First-principles data

HgSb2 (mercury antimonide) (I4122) was studied in r2SCAN+rVV10, where its Wulff shape flatness equals 1, its elongation of the crystal's equilibrium form equals 1.18, its equilibrium morphology sphericity equals 0.93 and its E_f of a 5 nm nanoparticle equals 0.161 eV/atom.

Within r2SCAN+rVV10, AlAsCdSe (R3m) is found to have a Wulff shape flatness of 1 and a mean specific surface energy of the Wulff polyhedron of 0.682 J m⁻².

Within r2SCAN, the (103) surface plane of La2MoO6 (lanthanum molybdenum oxide) (I-42m) is found to have a surface formation energy of 0.56 J m⁻².

Within derived from a search for surface states (r2SCAN), InAl2N3 (Cmc21) (remark: may differ on a face or cut of like energy) is found to have a surface-to-bulk band gap ratio (semilocal DFT) of 67 %.

Pd8N (Fm-3m) was studied in r2SCAN, where its formation energy equals 0.14 eV/atom.

Within r2SCAN+rVV10, Hg2S4Si (I-4) is found to have a formation energy of -0.46 eV/atom.

Within r2SCAN, La2IrGa intermetallic (Amm2) is found to have an incompressibility of 68 GPa.

Mg2In2Se5 (magnesium indium selenide) (P-3m1) was studied in r2SCAN+rVV10, where its volume equals 25.6 Å3/atom.

Within r2SCAN, MgCdZn2S4 (magnesium cadmium zinc sulfide) (I-42m) is found to have a modulus of elasticity in shear of 25 GPa and an elastic modulus (E) of 68 GPa.

Fe3Pd4 intermetallic (C2/m) was studied in r2SCAN, where its modulus of elasticity in shear equals 50 GPa and its elastic modulus (E) equals 138 GPa.

Within HSE06+D3, CdGa4Sb4Se (R3m) is found to have a net magnetic moment μ of 0.00 μ_B/atom.

The (100) surface plane of Al5Se8 (aluminum selenide) (F-43m) (slab: large) was studied in r2SCAN, where its meta-GGA (r2SCAN) adsorption energy for *H equals -0.545 eV.

Within r2SCAN, the (001) surface plane of La2Mn3ZnGe4 (lanthanum manganese zinc germanide) (P42/mcm) is found to have an E_vac − EF of 2.50 eV.

Within r2SCAN, Sc5GeS4 (I4/m) is found to have a net magnetic moment μ of 0.00 μ_B/atom.

Co2Al3 intermetallic (I4/mmm) was studied in r2SCAN+rVV10 (remark: the magnetic order is undecided), where its net magnetic moment μ equals 0.00 μ_B/atom.

half-Heusler MnIrSb (F-43m) was studied in r2SCAN, where its volume equals 19.1 Å3/atom.

Within r2SCAN, the (100) surface plane of Fe2MnAl intermetallic (I4/mmm) is found to have an E_vac − EF of 4.16 eV.

TiNb12Sn3 intermetallic (Pmmm) (compare: mixture) was studied in PBEsol, where its DFT energy gap at the PBEsol level equals 0.00 eV.

Within r2SCAN, Zr2Ni6Cu intermetallic (C2/m) is found to have a net magnetic moment μ of 0.00 μ_B/atom.

The (010) surface of Zr3CAs (Cmcm) (slab: large) was studied in BEEF-vdW, on RPBE's structures, where its adsorption energy ΔE_H calculated with the BEEF-vdW functional equals -0.96 eV.

Na2Ni3O5 (sodium nickel oxide) (P-1) was studied in r2SCAN+U+rVV10, where its largest atom-resolved magnetic moment equals 1.59 Bohr magnetons, its saturation magnetization equals 0.00 T and its magnetic energy difference ΔE = E_other − EFM (lowest-energy other order) equals -35 meV per magnetic atom.

Within r2SCAN+rVV10, AgCu2PTe4 (I-42m) is found to have a net magnetic moment μ of 0.00 μ_B/atom.

Within r2SCAN+rVV10, Sr2VN3 (strontium vanadium nitride) (C2/c) is found to have a formation energy of -1.41 eV/atom.

alarsite (AlAsO4) was studied in r2SCAN, where its calculated band gap equals 5.02 eV.